Computed values

We ran PBEsol ΔSCF on r²SCAN+rVV10 geometries on a C atom (bonded to 3 H and C; one of 2 alike) of intact adsorbed SiH3(NEt2) on Ir(111), with a quarter layer of O in fcc hollows (2×2) (coverage 0.98 per nm²) (remark: its lab check passed, but had no case like this; at best metastable, as a reacted form is lower) and found that its BE(C 1s) relative to the Fermi edge with single-line experimental calibration is 284.13 eV.

When a surface Ti atom (bonded to 8 Si, and to N of the adsorbate; 0.1 Å above the adsorbate-free surface's top heavy atom) beside reacted HfCp(NMe2)3 (split into C6H18HfN3 (on Si and Ti) and C5H5 (on Ti)) on bare TiSi2 (001) substrate (C54 phase) (adsorbed at an areal density of 0.64/nm²) is calculated with PBEsol ΔSCF on r²SCAN+rVV10 geometries (remark: its lab check passed, but had no case like this; the thin slab distorts; the surface is metastable, as it has a lower form; other products may be lower), the Ti 2p3/2 BE shift from the substrate signal is 0.56 eV.

When breakdown of CH3C(C)CH already adsorbed on Al/Co-terminated CoAl(110) into CH3CCH* and adsorbed C is calculated with harmonic transition-state theory on r²SCAN+rVV10//rev-vdW-DF2 (remark: the same calculation in rev-vdW-DF2 missed its lab check on barriers; the slab's lower magnetic state isn't used), the log10 of the reverse reaction rate per site in s⁻¹ at unit coverages and 300 °C is -0.3.

We ran DFT-LDA on SnSSe on SnSe2 with the Se plane at the interface (Se-Sn-S upward), sliding from AbC AbC to AbC BcA stacking (stacking order: bottom → top, anions: uppercase, in-plane lattices: strained to match) (remark: not checked against measurements) and found that its unit cell length a is 3.732 Å, its change in electrostatic potential difference across the slab (vacuum above minus vacuum below) is 3.8 mV, its switchable vertical polarization in 2D (half the absolute difference in areal dipole density between the two states) is 0.017 pC/m, its sliding energy barrier from AbC AbC stacking is 44.67 meV per unit cell, its sliding energy barrier per unit area, starting from AbC AbC stacking is 3.702 meV/Å^2 and its sliding barrier starting from the AbC BcA stacking configuration is 4.93 meV per unit cell.

When Si2H6 on hydroxylated w-ZnO(0001) with 5.6 bridge-bonded OH per nm² (not dissociated, surface concentration 0.92E14 cm-2) is calculated with r²SCAN+rVV10 (remark: the slab has an unscreened polarization field; at best metastable, as a reacted form is lower in r2SCAN+rVV10; a bond of the surface opens), the slab deformation energy is 2.03 eV, the deformation energy of the adsorbate is 1.94 eV, the interaction energy between the distorted adsorbate and distorted surface is -4.91 eV and the nonlocal dispersion component of E_ads is -0.33 eV.

When gaseous InMe(NMe3) (name: methyl(trimethylamine)indium) is calculated with G0W0@ωB97X-D3(BJ)//ωB97X-D3(BJ), the binding energy of occupied level 1 counted down from the HOMO, degenerate levels counted once is 6.7 eV.

When Ti-O bond breaking by acid hydrolysis (H3O⁺, aqueous) in the TiF3-OTi(OH)3 cluster model of TiO2 (1 M etchant, +3 explicit H2O, hydrolytic cleavage) is calculated with ωB97M-V/SMD//B3LYP-D4 (remark: this method missed its lab check; includes the metal's uptake of water; the metal may hold too few waters; forms with a further bridge, which can be much lower, were left out), the ΔGRC relative to isolated reactants (T = 25 °C) is -52.3 kJ mol⁻¹, the Gibbs free energy of activation for Ti–O bond cleavage at 25 °C relative to the separated reactants is 0.9 kJ mol⁻¹ and the Gibbs energy ΔG of the post-reactive complex relative to the reactants at infinite separation (25 °C) is -7.4 kJ mol⁻¹.

When an ordered monolayer of the amine C8H19N (R-NH2 → RNH2*, R = octyl) on pristine RuO2(110) (coverage 3.4 molecules nm⁻², 2 per surface cell) is calculated with optB88-vdW on rev-vdW-DF2 geometries (remark: not checked against measurements; r2SCAN+rVV10's magnetism here may be an artefact; noisy by about 0.05 eV), the bare-substrate work function is 5.75 eV.

When Sc migration by the vacancy mechanism in bixbyite In2O3 in Ia-3 (path: the lowest for long-range travel, on In's site, paired with a vacancy of In, charge -3) is calculated with DFT (r2SCAN) (remark: a rival form or path lies close; not checked against measurements), the ΔVm (> 0 if the migration barrier rises under compression) is 1.9 Å3, the lowest slope of migration energy vs. tensile biaxial strain in the (001) plane among hop orientations is -117 meV/%, the rate of change of the diffusion barrier with equibiaxial tensile strain in the (001) plane, highest value over orientations is 117 meV/%, the minimum strain derivative of the migration barrier over orientations, uniaxial stress along [110] (tensile strain positive) is -42 meV/% and the largest (most positive) strain coefficient of the migration energy among orientations, under uniaxial tension along [110] is 66 meV/%.

We ran r²SCAN+rVV10 on a C atom (bonded to H and 2 C; one of 3 alike) of intact adsorbed pyridine on fluorinated anatase TiO2 (101), terminal F density 5.2 nm⁻², bridging F density 5.2 nm⁻² (adsorbed at an areal density of 0.86/nm²) and found that its bond length d(C-H) is 1.08 Å, its minimum bond distance r_min(C–C) is 1.38 Å, its longest C–C bond length is 1.39 Å and its z − z(top heavy atom of the adsorbate-free surface) is 2.6 Å.

When randomly placed S atoms on Mo sites in Mo in Im-3m (6.0 per 100 lattice sites) is calculated with r²SCAN on PBEsol geometries, the g(EF), electronic density of states per atom at the Fermi level is 0.60 states/(eV atom).

We ran r²SCAN with a full core hole on an O atom (of a hydroxyl; neighbours In at 2.16 Å (which has 5 O), In at 2.29 Å (6 O), In at 2.46 Å (6 O); H at 0.972 Å; 0.97 Å from the defect) at interstitial H (charge +1; as a hydroxyl; nearest metals In at 2.7 Å, In at 2.7 Å, In at 2.7 Å, In at 3.2 Å and In at 3.2 Å) in amorphous In-Ga-Zn-O (In:Ga:Zn = 10:1:1) (remark: such values missed their lab check; a learned potential made the glass; the structure isn't a minimum in HSE06) and found that its shift in the O K-edge absorption threshold with respect to the same atom without the defect is 2.37 eV and its E_centroid(with defect) − E_centroid(without defect) for the same atom's O K-edge absorption is 0.82 eV.

When the aqueous cleavage of the Mo-N bond of MoO2(OH)-NHMoO2OH (a cluster model of the oxidised surface of a nitride of Mo) by H3PO4 (3 further explicit waters, etchant at 1 mol/L, a path on which the metal first binds the new group) is calculated with B3LYP-D4/C-PCM (remark: this method missed its lab check; rough, as its top isn't a saddle; the metal has fewer neighbors than in many solids, so may react far more easily than its film; the metal may hold too few waters; ωB97M-V's barriers on metals are below measured ones; forms with a further bridge, which can be much lower, were left out), the Gibbs free energy at 25 °C of the upper point relative to the lower point (points taken from the ωB97M-V barrier) is 14.0 kJ mol⁻¹.

When an In atom (neighbours O at 2.03, 2.04, 2.17, 2.22, 2.33 and 2.48 Å; nearest metal In at 3.07 Å; 4.85 Å from the defect) at an O vacancy holding one H (charge 0; as H on metal; the missing O was bonded to 2 In, 1 Ga and 1 Zn; nearest metals Zn at 1.9 Å, Ga at 2.0 Å, In at 2.5 Å, In at 3.0 Å and In at 3.6 Å) in amorphous In-Ga-Zn-O (In:Ga:Zn = 3:2:1) is calculated with DFT (r2SCAN) (remark: a learned potential made the glass; it may ionize in a larger cell; this form is never the stable one in HSE06), the Ns↑ − Ns↓ in the atom's PAW sphere is 0.007 electrons, the on-site p spin magnetisation within the PAW radius is 0.001 electrons and the local d spin magnetization in the PAW sphere is 0.000 electrons.

We ran HSE06 ΔSCF on r²SCAN+rVV10 geometries on a surface C atom (bonded to 3 H, and to Si of the adsorbate; 1.0 Å below the adsorbate-free surface's top heavy atom) beside reacted SiH2 (turned into CH5Si (with CH3 from the slab, on Si)) on trimethylsilylated α-cristobalite SiO2(101) (2.4 OSiMe3/nm², 2.4 OH/nm²) (adsorbed at an areal density of 0.61/nm²) (remark: its lab check passed, but had no case like this; one of several forms of this termination; other products may be lower) and found that its EB(C 1s) (adsorbate-free surface E_vac = 0, calibrated to one experimental line) is 288.86 eV.

We ran DFT (r2SCAN) on an O atom (bonded to 2 In and 2 Ga; 3.41 Å from the defect) at an O vacancy (charge +2; the missing O was bonded to 1 In and 2 Ga; nearest metals Ga at 2.1 Å, Ga at 2.4 Å, Ga at 2.8 Å, In at 3.2 Å and Ga at 3.4 Å) in a-InGaO (In:Ga = 1:2) (remark: such values missed their lab check; a learned potential made the glass; includes a lasting rearrangement of the glass) and found that its oxygen-17 quadrupolar coupling C_Q is -3.29 MHz and its quadrupolar asymmetry is 0.58.